| crystal | case | theory | remark | result |
|---|---|---|---|---|
| Si₄O₅N₂/Si(001) interface | O atom (bonded to 2 Si at 1.61 to 1.62 Å with an angle of 163°; 2.7 Å from the defect's centre; 0.6 Å into the amorphous Si4O5N2 from the interface) at a regular Si-Si bond with added O (charge 0; 0.9 Å into the Si from the interface) in a stack | r2SCAN ΔSCF on HSE06 geometries | atoms' shifts narrowly missed their lab check; one small model of the interface | EB − ⟨EB⟩ for O 1s (average taken inside the amorphous Si₄O₅N₂ without the defect) -0.75 eV |
| amorphous Al2O3 on amorphous In3GaZn2O8 | O atom (bonded to 1 Al at 1.87 Å, 1 Zn at 1.93 Å and 1 In at 2.11 Å; 2.1 Å from the defect's centre; 0.6 Å into the amorphous In3GaZn2O8 from the interface) at an In vacancy with added H (charge +1; spin moment 1 μB; 1.6 Å into the amorphous In3GaZn2O8 from the interface) in a stack | HSE06 ΔSCF | atoms' shifts narrowly missed their lab check; one small model of the interface; the mean of any spin-split line; the passivant doesn't stay bonded at the defect | EB − ⟨EB⟩ for O 1s (average taken inside the amorphous In₃GaZn₂O₈ without the defect) -0.67 eV |
| HfO2/SiO2 on Si0.75Ge0.25(001) strained to Si | O atom (bonded to 2 Si at 1.61 to 1.63 Å with an angle of 147°; 2.5 Å from the defect's centre; 1.0 Å into the amorphous SiO2 from the Si0.75Ge0.25/SiO2 interface at the channel's upper face) at an O vacancy with added F (charge +1; at the Si0.75Ge0.25/SiO2 interface at the channel's upper face) in a stack | PBEsol ΔSCF on HSE06 geometries | atoms' shifts narrowly missed their lab check; one small model of the interface; the alloy is an ordered stand-in | EB(O 1s) − mean EB(O 1s, interior of defect-free a-SiO₂ on the upper channel face) 0.07 eV; initial-state effect on the O 1s core-level shift relative to the mean O 1s line of pristine amorphous SiO₂ on the channel's upper face 0.65 eV; final-state contribution to the O 1s core-level shift, referenced to the mean line in the defect-free amorphous SiO₂ on the channel's upper face -0.58 eV |
| low quartz (SiO₂) | Ga–Cu defect pair (Ga_Si–Cuᵢ), charge 0, atom: O with 1 Si at 1.61 Å, 1 Ga at 1.87 Å and 1 Cu at 2.01 Å, 1.9 Å from the defect | PBEsol ΔSCF on r2SCAN geometries | such values missed their lab check | ΔBE(O 1s) vs. defect-free bulk -0.64 eV |
| a-In-Ga-O (cation ratio In:Ga = 1:5) | O atom (neighbours Ga at 1.88 Å (which has 5 O), Ga at 1.96 Å (5 O), In at 2.19 Å (6 O), In at 2.33 Å (6 O)), undefected host, quenched structure no. 4 | r2SCAN ΔSCF | not checked against measurements; a learned potential made the glass | O 1s core-level binding energy shift relative to the O average in the defect-free film 0.01 eV |
| amorphous HfO2 with 6.7 F per nm² | O atom (bonded to C, and to Hf of the surface) of intact adsorbed CO2, coverage 0.84 per nm² | r2SCAN ΔSCF on r2SCAN+rVV10 geometries | not checked against measurements; one small patch, and a learned potential made the glass; the surface is metastable, as it has a lower form; a bond of the surface opens | chemical shift ΔEb of the oxygen 1s binding energy relative to oxygen bonded to carbon in CO₂ vapour -0.09 eV; O 1s BE shift, initial-state part (reference: O bonded to C in gas-phase CO₂) 1.43 eV; screening contribution to the O 1s binding energy shift with respect to O bound to C in gaseous CO₂ -1.52 eV |
| a-In-Zn-O (cation ratio In:Zn = 1:2) | O atom (neighbours Zn at 1.95 Å (which has 4 O), In at 2.08 Å (4 O), In at 2.19 Å (5 O), Zn at 2.29 Å (5 O); 2.65 Å from the defect) at an O vacancy holding one H (charge -1; as H on metal; the missing O was bonded to 3 In and 2 Zn; nearest metals In at 1.8 Å, Zn at 2.1 Å, In at 2.3 Å, In at 2.8 Å and Zn at 2.9 Å) | LAK ΔSCF on r2SCAN geometries | not checked against measurements; a learned potential made the glass; it may ionize in a larger cell; metals trap two of the electrons, and in HSE06 such forms are almost never as stable as charge +1; without the cell's charged background, about 0.2 eV higher per unit of positive charge | O 1s core-level binding energy shift relative to the O average in the defect-free film 0.44 eV |
| amorphous Al₂O₃ sandwiched between TiN(001) electrodes with 5.2 additional O atoms/nm² | O atom (bonded to 3 Al at 1.73 to 1.90 Å; 2.8 Å from the defect's centre; 3.5 Å into the amorphous Al2O3 from the electrode's outer plane) at interstitial O (1.7 Å into the amorphous Al2O3 from the electrode's outer plane) in a stack | r2SCAN ΔSCF | atoms' shifts narrowly missed their lab check; one small model of the interface; the stack has a lower, rebuilt form; includes a wider rearrangement of the stack; atoms move off their sites; the shift's zero is unsure by a few tenths of an eV | ΔBE(O 1s) vs. the defect-free a-Al₂O₃ average at 3–5.5 Å from the metal -0.24 eV |